First-principles data

- orthorhombic NiCuAl(010) slab (Imm2), 9.8 Å thick: DFT-PBEsol electronic density of states near the Fermi level (within about 0.2 eV) 0.527 states/eV per atom
- rhombohedral TiNbCN(112̄0) slab (R3m), 6.2 Å thick: DFT-PBE electronic density of states near the Fermi level (within about 0.2 eV) 0.450 states/eV per atom
- TaNb2N3 (P-62m), (10-10) surface, 4.5 Å film: r2SCAN+rVV10 electronic density of states near the Fermi level (within about 0.2 eV) 0.661 states/eV per atom
- monoclinic NbWSi₄(100) slab (C2/m), 12.1 Å thick: DFT-PBE electronic density of states near the Fermi level (within about 0.2 eV) 0.540 states/eV per atom
- orthorhombic TiNbO₄(010) slab (Cmmm), 13.4 Å thick: DFT (LDA) electronic density of states near the Fermi level (within about 0.2 eV) 0.539 states/eV per atom
- hexagonal YAuZn₄(112̄0) slab (P6/mmm), 6.6 Å thick: r2SCAN+rVV10 (remark: doubtful) electronic density of states near the Fermi level (within about 0.2 eV) 0.569 states/eV per atom
- body-centered cubic gold(001) slab, 14.9 Å thick: DFT-r2SCAN electronic density of states near the Fermi level (within about 0.2 eV) 0.268 states/eV per atom
- eta-AuSn₄(001) slab (Ccce), 13.0 Å thick: RPBE electronic density of states near the Fermi level (within about 0.2 eV) 0.467 states/eV per atom